Compound	System	Theory	Result
gaseous InMe(OAc)	name: (acetato)(methyl)indium	ωB97M-V//ωB97X-D3(BJ)	In 5s share of the extra electron's orbital in the relaxed anion 33 %; In 5p share of the extra electron's orbital in the relaxed anion 29 %; C 2p share of the extra electron's orbital in the relaxed anion 25 %; share of the extra electron's orbital in the relaxed anion that lies outside the free atoms' occupied shells 4 %; root-mean-square radius of the extra electron's orbital in the relaxed anion 2.2 Å
gaseous InCl2(OH2)	name: aquadichloroindium	ωB97M-V//ωB97X-D3(BJ)	In 5s share of the extra electron's orbital in the relaxed anion 47 %; Cl 3p share of the extra electron's orbital in the relaxed anion 35 %; In 5p share of the extra electron's orbital in the relaxed anion 14 %; root-mean-square radius of the extra electron's orbital in the relaxed anion 2.2 Å
gaseous InMeBr	name: bromo(methyl)indium	ωB97M-V//ωB97X-D3(BJ)	In 5s share of the extra electron's orbital in the relaxed anion 33 %; In 5p share of the extra electron's orbital in the relaxed anion 25 %; C 2p share of the extra electron's orbital in the relaxed anion 23 %; Br 4p share of the extra electron's orbital in the relaxed anion 8 %; share of the extra electron's orbital in the relaxed anion that lies outside the free atoms' occupied shells 5 %; root-mean-square radius of the extra electron's orbital in the relaxed anion 2.2 Å
gaseous InFCl	name: chlorofluoroindium	ωB97M-V//ωB97X-D3(BJ)	In 5s share of the extra electron's orbital in the relaxed anion 51 %; Cl 3p share of the extra electron's orbital in the relaxed anion 22 %; In 5p share of the extra electron's orbital in the relaxed anion 13 %; F 2p share of the extra electron's orbital in the relaxed anion 10 %; share of the extra electron's orbital in the relaxed anion that lies outside the free atoms' occupied shells 4 %; root-mean-square radius of the extra electron's orbital in the relaxed anion 2.1 Å
gaseous InF2I	name: difluoroiodoindium	ωB97M-V//ωB97X-D3(BJ)	In 5s share of the extra electron's orbital in the relaxed anion 42 %; In 5p share of the extra electron's orbital in the relaxed anion 20 %; I 5p share of the extra electron's orbital in the relaxed anion 19 %; F 2p share of the extra electron's orbital in the relaxed anion 12 %; share of the extra electron's orbital in the relaxed anion that lies outside the free atoms' occupied shells 7 %; root-mean-square radius of the extra electron's orbital in the relaxed anion 2.2 Å
gaseous InCl2(NMe3)	name: dichloro(trimethylamine)indium	ωB97M-V//ωB97X-D3(BJ)	In 5s share of the extra electron's orbital in the relaxed anion 46 %; Cl 3p share of the extra electron's orbital in the relaxed anion 29 %; In 5p share of the extra electron's orbital in the relaxed anion 16 %; root-mean-square radius of the extra electron's orbital in the relaxed anion 2.2 Å
gaseous InMe(OH)	name: hydroxo(methyl)indium	ωB97M-V//ωB97X-D3(BJ)	In 5s share of the extra electron's orbital in the relaxed anion 35 %; In 5p share of the extra electron's orbital in the relaxed anion 27 %; C 2p share of the extra electron's orbital in the relaxed anion 22 %; share of the extra electron's orbital in the relaxed anion that lies outside the free atoms' occupied shells 6 %; root-mean-square radius of the extra electron's orbital in the relaxed anion 2.2 Å
gaseous InFBr2	name: dibromofluoroindium	ωB97M-V//ωB97X-D3(BJ)	In 5s share of the extra electron's orbital in the relaxed anion 41 %; Br 4p share of the extra electron's orbital in the relaxed anion 28 %; In 5p share of the extra electron's orbital in the relaxed anion 19 %; F 2p share of the extra electron's orbital in the relaxed anion 6 %; share of the extra electron's orbital in the relaxed anion that lies outside the free atoms' occupied shells 7 %; root-mean-square radius of the extra electron's orbital in the relaxed anion 2.2 Å
gaseous In(OAc)3	name: tris(acetato)indium	ωB97M-V//ωB97X-D3(BJ)	In 5s share of the extra electron's orbital in the relaxed anion 45 %; O 2p share of the extra electron's orbital in the relaxed anion 26 %; In 5p share of the extra electron's orbital in the relaxed anion 20 %; share of the extra electron's orbital in the relaxed anion that lies outside the free atoms' occupied shells 5 %; root-mean-square radius of the extra electron's orbital in the relaxed anion 2.1 Å